DFT results

1. C3H11N11O3 (P-1): r2SCAN+rVV10 enthalpy of formation -0.05 eV atom⁻¹
2. Y3CuGa2Al3 (P-62m): r2SCAN meta-GGA 4d orbital population per Y atom (occupied states) 2.2, yttrium 4d band centre (filled states only, Fermi level at zero) -2.27 eV, 3d orbital population per Cu atom (occupied states) 9.7, copper 3d band centre (filled states only, Fermi level at zero) -3.82 eV, 4s orbital population per Ga atom (occupied states) 1.1, gallium 4s band centre (filled states only, Fermi level at zero) -6.74 eV
3. ordered Cs1.5Na0.5Se (Ibam, orthorhombic): r2SCAN+rVV10 shifted to the HSE06 gap index of refraction along a at a wavelength of 589 nm 2.11, RI at 589 nm (along b) 2.06, nc(589 nm) 2.04
4. Co1 O6 Sr2 Te1 (P-1, triclinic): r2SCAN+U 2p orbital population per O atom (occupied states) 5.2, oxygen 2p band centre (filled states only, valence band top at zero) -2.71 eV